[DFT (PBEsol)] ErPO4 (I41/amd): net moment = 0.50 μB/atom
[DFT (PBEsol)] Mo2Ti2CN (Imm2): volume = 12.4 Å³/atom
[rMS-RPBEl] Z phase (CrNbN), +0.5% uniaxial strain along [110]: density of states within about 0.2 eV of the Fermi level = 0.369 states/eV per atom, energy relative to the unstrained cell = 0.504 meV/atom, uniaxial stress, positive in tension = 3.145 GPa
[MACE-MPA-0 (machine-learned potential)] InAu5Pd6 (P2/m): shear modulus (Hill average) = 36.34 GPa, Young's modulus (Hill average) = 100.2 GPa, Poisson's ratio (Hill average) = 0.379, longitudinal speed of sound in a polycrystal = 3.612 km/s, transverse speed of sound in a polycrystal = 1.597 km/s, elastic Debye temperature = 209.2 K
[DFT (PBEsol)] Au8SiGe3S12 (P1): mean electron mass = 1.12 m_e
[PBEsol+DMFT] D022 Pt3V (I4/mmm): largest lasting moment of a d shell in the paramagnet = 0.608 μB, largest instantaneous moment of a d shell = 1.953 μB, mass enhancement of the quasiparticles = 1.370
[DFT (PBEsol)] Tl3Pu (Pm-3m) (remark: doubtful: the result may have an error that comes from the set-up or the analysis): largest spin moment on one atom = 5.366 μB
[HLE16] Cd2Zn6SeSTe6 (Cm): calculated smallest direct gap = 1.831 eV
[CHGNet 0.3.0 (machine-learned potential)] Pu4As3P (Pm-3m), +1% biaxial strain in the (001) plane: energy relative to the unstrained cell = 1.594 meV/atom, mean in-plane stress, positive in tension = 1.105 GPa
[r2SCAN meta-GGA] Ga3ZnLa (I-4m2): volume = 19.8 Å³/atom
[r2SCAN meta-GGA] Li5SbO5 (C2/m), on the lattice of Li5BiO5 (remark: doubtful): hole mass (harmonic mean over directions) = 2.807 m_e
[CHGNet 0.3.0 (machine-learned potential)] Cr2PbO5 (P2_1/m) (remark: not the ground state): volume = 14.1 Å³/atom
[r2SCAN meta-GGA] PbVHf2 (P4/mmm): reflectance at 589 nm = 47.42 %, refractive index at 193 nm = 1.134, extinction coefficient at 193 nm = 2.282
[r2SCAN meta-GGA] Bi2InO4F (C2/m), +1.6% biaxial strain in the (001) plane: longest distance from O to its first shell of neighbours = 2.480 Å, strain normal to the (001) plane = -1.112 %
[TM] NiAs-type PtSb (P63/mmc): density of states within about 0.2 eV of the Fermi level = 0.449 states/eV per atom, mean Fermi velocity = 7.509 10⁵ m/s
[DFT (PBEsol)] AlVO3 (P6_3/mmc), spins up-down-up-down: net moment = 0.00 μB/atom